A freestanding (0001) thin film (t = 0.72 nm) of TaN [P-6m2, #187] (5 atomic layers, both faces Ta-terminated, with 6.7 F atoms/nm² adsorbed in an ordered layer on the top face, 300 K, current along [1-100]) was studied in DFT (r2SCAN) (remark: not checked against measurements; magnetic here, unlike the bulk, perhaps spuriously; functionals differ widely on its moments; not relaxed again in its lowest spin state; another spin state competes), where its ballistic conductance per width (Fermi level shifted by -0.2 eV) equals 5.54 G₀/nm, its ballistic conductance per width (Fermi level shifted by -0.1 eV) equals 4.75 G₀/nm, its ballistic conductance per width (Fermi level shifted by +0.1 eV) equals 3.15 G₀/nm and its ballistic conductance per width (Fermi level shifted by +0.2 eV) equals 2.62 G₀/nm.
Within PBEsol + non-self-consistent spin-orbit coupling on rescaled r²SCAN geometries, a freestanding (101) thin film (t = 0.45 nm) of Al$_{3}$Hf [I4/mmm, #139] (D022 structure, 5 atomic layers, both faces Al-terminated and cut 0.90 Å above the next Al layer, 300 K, current along [1-1-1]) (remark: not checked against measurements) is found to have a ballistic conductance per width (Fermi level shifted by -0.2 eV) of 2.89 G₀/nm, a ballistic conductance per width (Fermi level shifted by -0.1 eV) of 2.95 G₀/nm, a ballistic conductance per width (Fermi level shifted by +0.1 eV) of 5.21 G₀/nm and a ballistic conductance per width (Fermi level shifted by +0.2 eV) of 5.55 G₀/nm.